Simulation summary

crystal  symmetry  functional  density [g/cm³]  formation energy with respect to competing phases [meV/atom]  E_coh per atom [eV per atom]  DOS at EF [per eV per atom]
hexagonal BaBe13  No. 174  r2SCAN meta-GGA  2.48  59  3.61  0.18